crystal & system & functional & largest chlorine–tungsten–nitrogen bond angle [°] \\
\hline
gaseous WCl5(NMe3) & name: pentachloro(trimethylamine)tungsten & ωB97X-D3(BJ) & 176 \\